Calculated properties

HF2⁻-mediated Si–N bond breaking in the SiF3-NHSiH3 cluster model of silicon nitride in water, 3 added explicit waters, c(etchant) = 1 mol/L, along the associative path by ωB97M-V/SMD//B3LYP-D4 (remark: this method missed its lab check; the change with temperature is unreliable; ωB97M-V's Si-N barriers are far below those from measured etch rates) → Gibbs energy barrier at 80 °C (largest rise from the reactants or any minimum reached first, even off the path) 32.7 kJ/mol, log10 of the Eyring rate per bond in s⁻¹ (80 °C, 1 mol/L of etchant) 8.0
gas-phase dissociative electron attachment e⁻ + TeH(NEtMe) → Te(NEtMe) + H⁻ by ωB97M-V//ωB97X-D3(BJ) (remark: not checked against measurements) → thermochemical threshold energy at 0 K 1.75 eV
antipolar orthorhombic (Pbca) ZrO2 with Lu on 6.25% of the cation sites and Nb on 6.25% of the cation sites, stress-free, one quasi-random Zr28Lu2Nb2O64 cell by HSE06 on r2SCAN+rVV10 geometries (remark: not checked against measurements) → energy relative to the polar Pca21 phase -6.1 meV per formula unit
H/Si(110) at a coverage of one H on every top-layer Si atom, etch step (*Si)(*SiH)2SiF + HF(g) → (*Si)(*SiH)SiF2 + *SiH2 (HF breaking the Si-Si chain bond), supercell cross-section 1.25 nm² by HSE06-D3(BJ)//r2SCAN+rVV10 (remark: its k-points omit Γ, so the gap may be too wide) → calculated gap of the thin slab with its surface states (before the step) 2.51 eV, highest occupied level of the slab (before the step, relative to vacuum) -5.70 eV, lowest unoccupied level of the slab (before the step, relative to vacuum) -3.18 eV, calculated gap of the thin slab with its surface states (at the transition state) 2.49 eV, calculated gap of the thin slab with its surface states (with the products adsorbed) 2.49 eV